Simulation summary

At the r²SCAN level, the (110) face of thortveitite (Sc₂Si₂O₇) (d_slab = 10.1 Å) shows an EA of 2.74 eV. According to r2SCAN+D3(BJ), a S dopant on a C site in rocksalt HfC (1 in every 27 substituted) has a substitution energy E_sub of -1.01 eV. At the LDA level, the (110) face of chalcopyrite-type SnZnP₂ (d_slab = 7.9 Å) shows a mean NN distance of 2.355 angstrom, a slab thickness d between the centres of the outermost atoms of 6.371 angstrom and a separation of the closest pair of atoms of 2.288 angstrom. At the r2SCAN0 level, tetragonal Be₂SeS (space group P4̄m2) (remark: doubtful: it includes the strain energy of another functional's geometry) shows an energy of mixing ΔE_mix (reference states: BeSe and BeS, both in space group F4̄3m) of 15.78 meV per atom. At the optB88-vdW level, an O dopant on a F site in cubic CaF₂ (space group Fm3̄m) (1 in every 16 substituted) shows a substitution energy E_sub of 4.48 eV. At the MACE-MPA-0 (machine-learned potential) level, orthorhombic Ni₂GeSi (space group Pmm2) shows a cell volume per atom of 12.4 Å³/atom. According to PBEsol, the (001) face of C54-TiSi₂ (d_slab = 10.6 Å) has an electronic DOS in a window of about ±0.2 eV centered on the Fermi energy of 0.583 states/eV per atom. At the PBEsol level, Ag9Ga2Sn (space group P-3) shows an electronic DOS in a window of about ±0.4 eV centered on the Fermi energy of 0.304 states/eV per atom. According to AM05, rhombohedral BiVNa₂O₆ (space group R3) has an electron effective mass m* of 0.57 m₀. At the HSE06@PBE level, the (112̄0) face of wurtzite AlP (d_slab = 17.4 Å) shows a calculated electronic band gap of 2.56 eV. As measured, bulk AlP (F-43m) has a band gap of 2.45 eV (300 K). According to HSEsol, the (001) face of beta-SnF₂ (space group P2₁2₁2₁) (d_slab = 8.2 Å) has a calculated direct band gap of 5.258 eV. According to LDA, monoclinic SbInSe₂Te (space group Cm) has a calculated electronic band gap of 0.00 eV. According to PBE, the (100) surface of YCu2Ge2 (space group I4/mmm) (6.0 Å film) has an electronic DOS in a window of about ±0.2 eV centered on the Fermi energy of 0.559 states/eV per atom. According to PBE+D3(BJ), rhombohedral GaInSSe (space group R3m) has a formation energy from the elements of -0.56 eV atom⁻¹. At the PBEsol level, the (110) surface of HfTi2N2O (space group I4mm) (8.7 Å film) shows a mean NN distance of 2.086 angstrom, a slab thickness d between the centres of the outermost atoms of 6.746 angstrom and a separation of the closest pair of atoms of 2.027 angstrom. According to PBE, the (112̄0) face of hexagonal PbGe₂C (space group P6̄m2) (d_slab = 5.9 Å) has a mean NN distance of 2.141 angstrom, a slab thickness d between the centres of the outermost atoms of 5.141 angstrom and a separation of the closest pair of atoms of 1.895 angstrom. According to rigid-ion Morse (force field), trigonal Sn₂ZrBa₃O₉ (space group P3̄m1) has an isotropic shear modulus μ (Hill approximation) of 94.83 GPa, a Young's modulus (Voigt–Reuss–Hill average) of 237.9 GPa, a highest Γ-point phonon frequency of the simulation cell of 844.5 cm^-1, an energy of mixing ΔE_mix (reference states: BaSnO₃ and BaZrO₃, both in space group Pm3̄m) of -0.210 meV per atom, a VRH Poisson's ratio of 0.254 and a longitudinal wave velocity of the polycrystalline aggregate of 6.478 km/s. At the PBEsol level, Ru2HgSi (space group P4/mmm) shows an electronic DOS in a window of about ±0.2 eV centered on the Fermi energy of 1.068 states/eV per atom and a mean Fermi velocity ⟨vF⟩ of 3.161 10⁵ m/s. At the PBEsol level, the (001) face of cubic SrSi₂ (d_slab = 8.1 Å) shows an E_vac − EF of 3.63 eV. According to PBE0@PBE, a sheet of Bi3SbS6 (remark: doubtful) has an EA of 3.80 eV. According to PBEsol, the (001) face of orthorhombic VTa₂C₃ (space group Immm) (d_slab = 9.2 Å) has an electronic DOS in a window of about ±0.2 eV centered on the Fermi energy of 0.560 states/eV per atom. At the vdW-DF-C09 level, a (110) film of Li2AgCd (about 9 Å thick, with Hg for the outermost Ag) shows an E_vac − EF of 3.29 eV. According to HSE06@PBE, monoclinic PtSnS₄ (space group C2/m) has a calculated direct band gap of 2.107 eV. At the HSE06 level, tetragonal InTlSe₂ (space group I4/mcm) shows a calculated direct band gap of 0.829 eV. Experiment gives InTlSe2 (I4/mcm) a smallest direct gap of 1.36 eV (TlSe type, single crystal, forbidden direct transition, extrapolated to zero pressure, optical absorption). According to PBE, the (112̄0) face of rhombohedral MgGeN₂ (space group R3̄m) (d_slab = 7.4 Å) (remark: doubtful: it includes the strain energy of another functional's geometry) has a specific surface energy of 1.98 J m-2. According to PBE, monoclinic GeSi₅ (space group C2/m) has a ΘD (elastic) of 551.6 K. According to RPBE, a Pt dopant on a Mn site in orthorhombic VMnO₄ (space group Cmmm) (1 in every 4 substituted) has an electronic DOS in a window of about ±0.4 eV centered on the Fermi energy of 0.370 states/eV per atom, a near-EF spin polarization of 6.53 % and a largest atomic spin magnetic moment of 2.669 μ_B. According to PBE, Cu substituting for Pb in ScPb2TaO6 (space group Amm2) (1 in 8) has a total spin magnetic moment of the cell of 1 μ_B and a largest atomic spin magnetic moment of 0.615 μ_B. According to PBE, trigonal SnSi₂CGe₂ (space group P3m1) has an a-axis lattice constant of 3.810 angstrom and a unit cell dimension c of 19.18 angstrom. According to SCAN, cubic Laves phase Pt₂Sr has an electronic DOS in a window of about ±0.4 eV centered on the Fermi energy of 0.551 states/eV per atom. According to PBE, neutral Ni on the Al site in tetragonal Al₂CuNi (space group P4/mmm) (calculated in a cell of 32 atoms) has a mean radial displacement of the defect's first coordination shell (positive outward) of -0.019 angstrom and a maximum host-atom displacement Δr_max of 0.163 angstrom. According to PBEsol, tetragonal PbSn₃Se₂S₂ (space group P4/mmm) has a cell volume per atom of 25.5 Å³/atom.